Sc2In3GaN6 [P4mm] by SevenNet-0 (machine-learned potential) -> volume 12.1 Å^3/atom